First-principles data

- gallium arsenide: r2SCAN electronic permittivity by r2SCAN 11.67; vs experiment: electronic permittivity 10.9 (used at 9-11 um)
- MgCdZn2Se4 [I-4]: r2SCAN electronic permittivity by r2SCAN 5.77
- trigonal Mg<sub>3</sub>S<sub>2</sub>Se [P-3m1, trigonal]: r2SCAN electronic permittivity by r2SCAN 5.19
- trigonal As<sub>2</sub>O<sub>6</sub>Sr [P-31m, trigonal]: r2SCAN electronic permittivity by r2SCAN 3.27
- cubic monocalcium aluminate [Fd-3m, cubic]: r2SCAN electronic permittivity by r2SCAN 3.14
- cubic ordered ZnSe<sub>0.25</sub>S<sub>0.75</sub> [P-43m, cubic]: r2SCAN electronic permittivity by r2SCAN 5.66
- ZnAl2S4 [Fd-3m]: r2SCAN electronic permittivity by r2SCAN 5.80
- orthorhombic magnesium orthoborate [Pnnm, orthorhombic]: r2SCAN electronic permittivity by r2SCAN 2.75